Simulation summary

[r²SCAN] F on O's site in amorphous In-Ga oxide (In:Ga = 1:1), charge +1, as a fluoride ion, with F bonded to Ga at 1.87 Å, In at 2.19 Å (remark: a learned potential made the glass): highest harmonic wavenumber of the defect's atoms, with the host held = 482 cm-1, Bader charge of that F = -0.79 e
[r²SCAN] substitutional Cl on the O site in amorphous Ga-Zn-O (Ga:Zn = 1:1), charge +1, as a chloride ion, with Cl bonded to Zn at 2.28 Å, Ga at 2.39 Å, Zn at 2.54 Å (remark: a learned potential made the glass): highest harmonic wavenumber of the defect's atoms, with the host held = 271 cm-1, Bader charge of that Cl = -0.65 e
[r²SCAN] a-In-Ga-O (In:Ga = 2:1) containing an O_i defect, charge -2, as an oxide ion, with O bonded to Ga at 1.86 Å, In at 2.04 Å, In at 2.19 Å (remark: a learned potential made the glass): highest harmonic wavenumber of the defect's atoms, with the host held = 635 cm-1, Bader charge of that O = -1.28 e
[r²SCAN] fluorine interstitial in a-InGaZnO4, charge -1, as a fluoride ion, with F bonded to Zn at 1.98 Å, In at 2.23 Å, Zn at 2.36 Å, Zn at 2.39 Å (remark: a learned potential made the glass): highest harmonic wavenumber of the defect's atoms, with the host held = 375 cm-1
[r²SCAN] a-Ga-Zn-O (Ga:Zn = 2:1) containing an F_i defect, charge -1, as a fluoride ion, with F bonded to Ga at 1.84 Å (remark: a learned potential made the glass): highest harmonic wavenumber of the defect's atoms, with the host held = 464 cm-1, Bader charge of that F = -0.80 e